Simulation summary

When hafnium nickel germanide (Hf6Ni16Ge7) (No. 225) is calculated with r2SCAN meta-GGA, the modulus of rigidity is 96 GPa and the E is 248 GPa.
We ran r2SCAN meta-GGA on the (1 0 2) surface plane of Ni5SiB (No. 125) (no spin) and found that its surface energy per unit area is 2.3 J/m^2.
We ran r2SCAN meta-GGA on lanthanum zinc antimonide (La2ZnSb4) (No. 115) and found that its volume is 29 Å^3/atom.
We ran HSE06+D3 on rubidium indium telluride (RbInTe) (No. 62) and found that its heat of formation is -0.7 eV per atom.
We ran r²SCAN+rVV10 on palladium sulfide (Pd3S8) (No. 148) and found that its heat of formation is -0.2 eV per atom.
When V6NiSi (Pm-3) is calculated with r2SCAN meta-GGA, the modulus of rigidity is 101 GPa and the E is 260 GPa.
When the Y-Zn-Al compound Y4Zn3Al (No. 47) is calculated with r2SCAN meta-GGA, the heat of formation is -0.4 eV per atom.
We ran r2SCAN meta-GGA on the (110) surface of Y8VNi7Bi8 (F-43m) and found that its surface energy per unit area is 1.1 J/m^2.
We ran r2SCAN meta-GGA on the (201) surface of Tb2Ni2Sn (P4/mbm) and found that its meta-GGA (r2SCAN) adsorption energy for *O is -1.86 eV, its meta-GGA (r2SCAN) adsorption energy for *C is 2.13 eV and its E_ads(C) − E_ads(O) (r2SCAN) is 3.99 eV.
When the (10-10) surface plane of BaZnO2 (barium zincate) (No. 152) is calculated with r2SCAN meta-GGA, the surface energy per unit area is 1.0 J/m^2.
When barium aluminum nitride (Ba3AlN3) (No. 176) is calculated with r2SCAN meta-GGA, the volume is 23 Å^3/atom.
We ran r2SCAN meta-GGA on the (1 0 0) surface plane of theta-aluminium oxide and found that its surface energy per unit area is 0.8 J/m^2. In the lab, Al2O3 (phase not stated) shows a mean surface energy of 0.905 J/m² (polycrystal).